First-principles data

Crystal & Case & Functional & Remark & Lower limit of log10 of the uptake-rate ratio Mo(110)/SiO2 at 150 °C & Upper limit of the common logarithm of the uptake rate on Mo(110) divided by that on SiO2, 150 °C \\
\hline
pair of bare Mo(110) and, as its reference, amorphous SiO2 with 4.1 OH/nm² & initial uptake of HfCl4 after the inhibitor acetic acid (100 Pa; a full layer wherever it stays), precursor supplied at 10 Pa & transition-state theory on r2SCAN+rVV10 (no better than guessing on published processes) & this method missed its lab check on sticking probabilities; first steps on ideal surfaces, not a film's selectivity; one patch of a glass that a learned potential made; the limits are for a further step that takes 1 s or no time; the slab has a lower form; this approach missed its lab check on selectivity; uptake on SiO2 may be too low & 0.0 & 2.5 \\